Calculated properties

According to r2SCAN+rVV10 on r2SCAN geometries, one impact of a neutral 50 eV Ar atom on bare Si0.5Ge0.5(100), with buckled dimers (p(2×2)) (incident at 55° from the normal, on a line that passes 1.65 Å from Ge at the top and 1.99 Å from Ge 1.5 Å below the top, slab at 0 K, at the moment of the greatest force on the projectile) (remark: not checked against measurements; one trajectory, not a mean) has a PE vs. resting slab + distant projectile of 10.57 eV.